Computed values

When K$_{2}$Li$_{2}$SnTe$_{4}$ in Fmm2, no. 42 (+1.2% biaxial strain in the (001) plane) is calculated with DFT (r2SCAN), the calculated min. direct gap is 1.570 eV.
Measurements on BaAl2S4 (cubic, Pa-3) find a band gap of 4.1 eV. When barium thioaluminate in I422, no. 97 is calculated with DFT (r2SCAN), the calculated min. direct gap is 4.273 eV.
When KBa$_{2}$BiO$_{5}$ in Immm, no. 71 (-1% biaxial strain in the (010) plane) is calculated with MN12-SX, the calculated min. direct gap is 3.159 eV.
When BeHgZn2S4 in R3m (+1.5% uniaxial deformation along [1-100], cell otherwise fixed) is calculated with mBEEF, the calculated min. direct gap is 1.561 eV.